Computed values

At the RPBE on r²SCAN geometries level, Hf migration by the interstitial mechanism in Ta5N6 [P63/mcm] (remark: not checked against measurements) shows a relative energy of the true interstitial configuration, referenced to the most stable configuration with the atom on a host site of 0.25 eV.